| Crystal | Symmetry | Theory | Hole effective mass m<sub>h</sub>* harmonically averaged over directions [m_0] |
|---|---|---|---|
| Mg<sub>2</sub>Se<sub>2</sub>TeZn | I-4m2, #119 | LMBJ | 0.797 |
| GaI<sub>3</sub>Na<sub>2</sub> | Immm, #71 | LDA | 0.500 |